Computed values

Formula & Symmetry & Case & Method & Remark & Result \\
\hline
La3Ge2Si2 & Immm & - & r2SCAN & - & net magnetization 0.00 Bohr magnetons per atom \\
Sn$_{2}$Ni$_{4}$Sm & #140 & (100) surface plane & r2SCAN & on (100), C next to Sm, H to Ni & r2SCAN dissociative adsorption energy of CH$_{4}$ (adjacent fragments) -0.65 eV \\